Computed values

We ran r2SCAN+D3(BJ)-ATM on Zr3CN (R3m) and found that its N(E) within ~0.2 eV of EF is 0.643 states/eV per atom, its unscreened plasma energy averaged over polarisation directions is 3.101 eV, its intraband plasma energy for polarisation parallel to the basal plane is 3.305 eV, its Drude plasma energy ħω_p along the c axis is 2.647 eV, its product of resistivity and electron mean free path, averaged over directions is 13.89 10⁻¹⁶ Ω m² and its product of resistivity and electron mean free path in the ab plane is 12.59 10⁻¹⁶ Ω m². We ran r2SCAN on cubic AuGa2 (Fm-3m) (+2.4% uniaxial deformation along [001]) and found that its N(E) within ~0.2 eV of EF is 0.288 states/eV per atom, its ⟨vF⟩ is 11.60 10⁵ m/s, its unscreened plasma energy averaged over polarisation directions is 7.780 eV, its intraband plasma energy for polarisation parallel to the basal plane is 7.643 eV, its Drude plasma energy ħω_p along the c axis is 8.047 eV and its product of resistivity and electron mean free path, averaged over directions is 10.41 10⁻¹⁶ Ω m². We ran LDA on rock-salt HfC (Fm-3m) (at 16 GPa) and found that its N(E) within ~0.2 eV of EF is 0.140 states/eV per atom, its unscreened plasma energy averaged over polarisation directions is 3.542 eV and its product of resistivity and electron mean free path, averaged over directions is 28.16 10⁻¹⁶ Ω m². When CoCuAg2 (Fm-3m) is calculated with PBE, the N(E) within ~0.2 eV of EF is 1.321 states/eV per atom, the ⟨vF⟩ is 2.485 10⁵ m/s, the spin polarization around the Fermi energy is -77.08 % and the largest on-site spin moment is 1.663 μ_B.